Computed values

At the PET-MAD-S 1.6+D3(BJ) (machine-learned potential) level, K2Na2PoSe [P4/nmm] shows a shear modulus (Hill average) of 9.82 GPa, a Young's modulus (Hill average) of 25.35 GPa, an elastic constant C11 of 38.11 GPa, an elastic constant C12 of 5.91 GPa, an elastic constant C13 of 15.94 GPa and an elastic constant C33 of 30.08 GPa.